Simulation summary

AgCu4Al3 [#156], Au-for-Cu substitution (AuCu) (next to 6 Al and 6 Cu), 25% Au doping; PBEsol; density of states within about 0.4 eV of the Fermi energy: 0.293 states/eV per atom
VAlO3 [P21/m], (100) surface, 14.7 Å film; r2SCAN+D3(BJ) (remark: not the ground state); magnetization M: 0.40 μB per atom
TaNb3Fe8 [#160], Co-for-Fe substitution (CoFe) (site 2 of 4), substitution level 1/32; r2SCAN; density of states within about 0.4 eV of the Fermi energy: 0.960 states/eV per atom; spin polarisation of the electronic states near the Fermi level: 28.87 %; total magnetic moment per cell: 69.8 Bohr magnetons; largest atomic spin magnetic moment: 2.535 Bohr magnetons
Cd3Zn2SeTe4 [R3m], neutral Te vacancy (site 3 of 4), 40-atom cell; HSE06; computed largest spacing between adjacent energy levels near the Fermi level: 1.548 eV; computed E_LUMO − E_HOMO: 1.548 eV
Sr4CaCdP2Bi2 [P4/mmm]; PBEsol; computed band-gap energy: 0.00 eV
YInSe3 [#161], neutral Se vacancy (VSe), 30 atoms per supercell; AM05; computed largest spacing between adjacent energy levels near the Fermi level: 1.013 eV; computed E_LUMO − E_HOMO: 1.013 eV
CsNaZnS2, thin (001)-oriented layer, ~8 Å thick, indexed on the ordered crystal's axes; HSEsol; computed band-gap energy: 3.03 eV
CaMgAu2 [#123]; PET-OMAD-S (machine-learned potential); elastic constant C44: 35.20 GPa; Voigt-Reuss-Hill Poisson ratio ν_VRH: 0.333; longitudinal wave speed cL in a polycrystal: 3.221 km/s; vt (polycrystal): 1.613 km/s; Debye temperature derived from elastic moduli: 198.5 K
VTe4 [P4/nbm], sheet, 2 layers; TM; work function: 4.91 eV
VPtB [#63]; SevenNet-0 (machine-learned potential) (remark: without LO-TO splitting); highest optical phonon frequency at Γ: 813 cm-1
Ti2Ag [#139], Y-for-Ti substitution (YTi), substitution level 1/18; r2SCAN; lattice parameter a: 2.969 Å; unit-cell edge length c: 11.96 Å; mean dopant–neighbour distance over the 12 closest atoms: 2.983 Å; atomic volume change ΔΩ/Ω0: 2.863 %
Ir3Se2Te4(110) surface [#12], thickness t = 3.9 Å; LDA; work function: 4.83 eV
Ru5Ir6Co [#71]; r2SCAN; formation energy: -0.01 eV/atom
Ga5N3P2 [#160], neutral Ga vacancy (VGa) (site 2 of 5), vs. pure elements, 30 atoms/cell; LDA (remark: doubtful: it includes the strain energy of another functional's geometry); energy of formation: 4.91 eV
MnFe6Ge6 [#191]; r2SCAN; density of states within about 0.4 eV of the Fermi energy: 0.446 states/eV per atom; spin polarisation of the electronic states near the Fermi level: -19.18 %; largest atomic spin magnetic moment: 4.029 Bohr magnetons
Ba2Ag3Al4Sn [#21], In-for-Al substitution (InAl) (site 3 of 3), substitution level 1/12; LDA (remark: doubtful: it includes the strain energy of another functional's geometry); substitutional energy: -0.11 eV